DFT results

Task: estimate the PBEsol result for an isolated W adatom on Hf(0001) (remark: functionals disagree on its spin).
Answer: nearest Hf neighbor distance at the minimum-energy binding site 2.52 angstrom, adatom height at the lowest-energy site, relative to the outermost atom of the clean surface 1.72 angstrom and abs(μ_spin) on the adatom (Hirshfeld, lowest site) 0.26 μ_B